DFT results

AgV3 (Cmmm) by HSE12s (remark: doubtful: it relaxed to a cell whose proportions differ from the given one's by over 8%) → electronic DOS in a window of about ±0.2 eV centered on the Fermi energy 0.679 states/eV per atom, ⟨vF⟩ 4.409 10⁵ m/s, shear modulus (VRH average) 46.44 GPa, VRH-averaged elastic modulus E 127.8 GPa, Poisson's ratio (Hill) 0.376, longitudinal sound speed in the polycrystalline material 5.513 km s⁻¹
Ca2SF2 (P-3m1), under +3% shear between [0001] and [1-100] by DFT-PBEsol → strain energy 2.352 meV per atom, σ_shear 1.479 GPa
Ag2NaKTe2 (P-3m1) by MACE-MPA-0 (machine-learned potential) → shear modulus (VRH average) 12.82 GPa, VRH-averaged elastic modulus E 33.01 GPa, elastic stiffness coefficient c11 64.95 GPa, elastic stiffness coefficient c12 30.10 GPa, elastic stiffness coefficient c13 13.65 GPa, elastic stiffness coefficient c33 24.55 GPa
ordered RuGe0.25Si0.75 (R3), under an applied pressure of 8 GPa by PET-OMat-S (machine-learned potential) → V/N 13.1 Å^3/atom
R-Nb2O5 by DFT (r2SCAN) → ΔEf -2.94 eV atom⁻¹; vs lab value: Nb2O5 (high-temperature form, P2/m): formation enthalpy = -454 kcal/mol, or -2.812 eV/atom (298 K)
Cs2ZrBr5I (I4mm), +0.8% biaxial strain in the (100) plane by DFT-PBEsol (remark: without LO-TO splitting) → highest phonon wavenumber at q = 0 (without LO–TO splitting) 226 cm^-1
Mg3Sr2O5 (Immm) by DFT (r2SCAN) (remark: doubtful) → directional harmonic mean hole mass ⟨1/mh*⟩⁻¹ 3.328 m_e
SrCaSn2Te3S (Pm) by DFT (r2SCAN) → directional harmonic mean hole mass ⟨1/mh*⟩⁻¹ 0.362 m_e, maximum zone-centre phonon frequency ω_max of the modelled cell 215.6 cm^-1, enthalpy of mixing ΔH_mix from the P2/m end members SrCaSn2Te4 and SrCaSn2S4 23.99 meV per atom
Sn2VS5Se (P3m1) by rVV10 → calculated density 4.345 g/cm^3, ⟨dNN⟩ 2.560 Å, length of lattice vector a 3.642 Å, unit-cell edge length c 17.55 Å, mean bond length between the V site and its 6 nearest neighbours 2.519 Å
La3Ca (P-6m2) by DFT-PBEsol (remark: doubtful) → ⟨vF⟩ 1.963 10⁵ m/s
NaKS2O5 (P21/m) by DFT-PBEsol → mean clamped-ion dielectric constant 2.342, zero-frequency electronic refractive index (directional average) 1.530
InCsS2 (I4/mcm) by r²SCAN+rVV10 → calculated energy gap 2.62 eV